Calculated properties

Q: What does r2SCAN meta-GGA give for Sc₆AsP₂Se₃ [C2/m]?
A: The R at λ = 450 nm is 32 %, the R at λ = 550 nm is 28 %, the R at λ = 633 nm is 25 % and the R at λ = 650 nm is 25 %.